Calculated properties

NbRuN2 [P-6m2, #187]
functional: DFT (r2SCAN)
basal-plane resistivity scaling figure of merit (ρ0λ): 9.007 10⁻¹⁶ Ω m²
c-axis resistivity–mean free path product: 6.102 10⁻¹⁶ Ω m²

hcp Mg, under biaxial strain of +1.5% in the (0001) plane
functional: DFT (PBEsol)
basal-plane resistivity scaling figure of merit (ρ0λ): 9.679 10⁻¹⁶ Ω m²
c-axis resistivity–mean free path product: 9.155 10⁻¹⁶ Ω m²
mean in-plane normal stress in the tension-positive convention: 1.161 GPa

AuPt [R-3m, #166]
functional: DFT (PBE)
basal-plane resistivity scaling figure of merit (ρ0λ): 7.504 10⁻¹⁶ Ω m²
c-axis resistivity–mean free path product: 11.08 10⁻¹⁶ Ω m²

RhRu [R-3m, #166]
functional: DFT (PBEsol)
basal-plane resistivity scaling figure of merit (ρ0λ): 3.782 10⁻¹⁶ Ω m²
c-axis resistivity–mean free path product: 4.776 10⁻¹⁶ Ω m²

AlB2-type ScB2 [P6/mmm]
functional: DFT (PBEsol)
basal-plane resistivity scaling figure of merit (ρ0λ): 9.146 10⁻¹⁶ Ω m²
c-axis resistivity–mean free path product: 10.89 10⁻¹⁶ Ω m²

ordered GaP0.5Sb0.5 [R-3m, #166]
functional: DFT (PBEsol)
basal-plane resistivity scaling figure of merit (ρ0λ): 8.479 10⁻¹⁶ Ω m²
c-axis resistivity–mean free path product: 9.572 10⁻¹⁶ Ω m²

AlB2-type MgB2 [P6/mmm, #191], at 10 gigapascals
functional: DFT (LDA)
basal-plane resistivity scaling figure of merit (ρ0λ): 7.931 10⁻¹⁶ Ω m²
c-axis resistivity–mean free path product: 9.480 10⁻¹⁶ Ω m²

Ti2Ag [I4/mmm]
functional: DFT (PBE)
basal-plane resistivity scaling figure of merit (ρ0λ): 16.81 10⁻¹⁶ Ω m²
c-axis resistivity–mean free path product: 10.17 10⁻¹⁶ Ω m²

Na [P63/mmc]
functional: DFT (PBEsol)
basal-plane resistivity scaling figure of merit (ρ0λ): 13.89 10⁻¹⁶ Ω m²
c-axis resistivity–mean free path product: 13.92 10⁻¹⁶ Ω m²
energy relative to the body-centred cubic (bcc) structure: -0.73 meV atom⁻¹

Os [P6_3/mmc, #194], under biaxial strain of -0.8% in the (0001) plane
functional: DFT (PBEsol)
basal-plane resistivity scaling figure of merit (ρ0λ): 6.235 10⁻¹⁶ Ω m²
c-axis resistivity–mean free path product: 4.247 10⁻¹⁶ Ω m²
total energy per atom referenced to zero strain: 5.375 meV atom⁻¹
mean in-plane normal stress in the tension-positive convention: -8.084 GPa

AlB2-type VB2
functional: DFT (r2SCAN)
basal-plane resistivity scaling figure of merit (ρ0λ): 7.960 10⁻¹⁶ Ω m²
c-axis resistivity–mean free path product: 6.104 10⁻¹⁶ Ω m²

CsCl-type AgSc, under uniaxial strain of +3% in the [001] direction, other dimensions fixed
functional: DFT (PBEsol)
basal-plane resistivity scaling figure of merit (ρ0λ): 10.72 10⁻¹⁶ Ω m²
c-axis resistivity–mean free path product: 9.810 10⁻¹⁶ Ω m²
total energy per atom referenced to zero strain: 5.251 meV atom⁻¹
σ_uniaxial (tensile > 0): 2.980 GPa

PtRh [P-3m1]
functional: DFT (r2SCAN)
basal-plane resistivity scaling figure of merit (ρ0λ): 4.501 10⁻¹⁶ Ω m²
c-axis resistivity–mean free path product: 6.630 10⁻¹⁶ Ω m²

Cu3Au-type SnPt3, under biaxial strain of +2% in the (001) plane
functional: DFT (PBEsol)
basal-plane resistivity scaling figure of merit (ρ0λ): 36.88 10⁻¹⁶ Ω m²
c-axis resistivity–mean free path product: 27.65 10⁻¹⁶ Ω m²
total energy per atom referenced to zero strain: 9.151 meV atom⁻¹
mean in-plane normal stress in the tension-positive convention: 4.320 GPa

gamma-VH2 [Fm-3m], -1% biaxial strain in the (001) plane
functional: DFT (PBE)
basal-plane resistivity scaling figure of merit (ρ0λ): 7.366 10⁻¹⁶ Ω m²
c-axis resistivity–mean free path product: 6.798 10⁻¹⁶ Ω m²
total energy per atom referenced to zero strain: 1.383 meV atom⁻¹
mean in-plane normal stress in the tension-positive convention: -3.282 GPa

TaVB2 [P-6m2, #187]
functional: DFT (PBEsol)
basal-plane resistivity scaling figure of merit (ρ0λ): 49.80 10⁻¹⁶ Ω m²
c-axis resistivity–mean free path product: 22.25 10⁻¹⁶ Ω m²

Hf2CO [P-3m1], on the lattice of Hf2CN
functional: DFT (r2SCAN)
basal-plane resistivity scaling figure of merit (ρ0λ): 32.39 10⁻¹⁶ Ω m²
c-axis resistivity–mean free path product: 13.97 10⁻¹⁶ Ω m²

Ta [Im-3m, #229], under biaxial strain of -0.5% in the (001) plane
functional: DFT (r2SCAN)
basal-plane resistivity scaling figure of merit (ρ0λ): 4.273 10⁻¹⁶ Ω m²
c-axis resistivity–mean free path product: 4.405 10⁻¹⁶ Ω m²
total energy per atom referenced to zero strain: 0.557 meV atom⁻¹
mean in-plane normal stress in the tension-positive convention: -1.024 GPa

CsCl-type AuMg, uniaxial strain ε = -2.4% along [001]
functional: DFT (PBE)
basal-plane resistivity scaling figure of merit (ρ0λ): 8.663 10⁻¹⁶ Ω m²
c-axis resistivity–mean free path product: 8.627 10⁻¹⁶ Ω m²
total energy per atom referenced to zero strain: 0.150 meV atom⁻¹
σ_uniaxial (tensile > 0): -0.960 GPa

MoVTiC2 [R3m, #160]
functional: DFT (r2SCAN)
basal-plane resistivity scaling figure of merit (ρ0λ): 14.29 10⁻¹⁶ Ω m²
c-axis resistivity–mean free path product: 13.28 10⁻¹⁶ Ω m²
VRH Poisson's ratio: 0.253
isotropic aggregate VP: 8.174 km/s
vt (polycrystal): 4.702 km/s
Debye temperature from elastic constants: 696.5 K

WTaSi [P3m1, #156]
functional: DFT (r2SCAN)
basal-plane resistivity scaling figure of merit (ρ0λ): 11.20 10⁻¹⁶ Ω m²
c-axis resistivity–mean free path product: 9.405 10⁻¹⁶ Ω m²

Ag [Fm-3m], -1% biaxial strain in the (001) plane
functional: DFT (r2SCAN)
basal-plane resistivity scaling figure of merit (ρ0λ): 8.463 10⁻¹⁶ Ω m²
c-axis resistivity–mean free path product: 8.398 10⁻¹⁶ Ω m²
total energy per atom referenced to zero strain: 0.500 meV atom⁻¹
mean in-plane normal stress in the tension-positive convention: -0.589 GPa

TaZrC2 [P-6m2, #187], constrained to the ZrWC2 lattice
functional: DFT (PBEsol)
basal-plane resistivity scaling figure of merit (ρ0λ): 10.21 10⁻¹⁶ Ω m²
c-axis resistivity–mean free path product: 7.949 10⁻¹⁶ Ω m²

MoWBSi [P3m1, #156], constrained to the WMoCSi lattice
functional: DFT (PBEsol)
basal-plane resistivity scaling figure of merit (ρ0λ): 9.247 10⁻¹⁶ Ω m²
c-axis resistivity–mean free path product: 6.256 10⁻¹⁶ Ω m²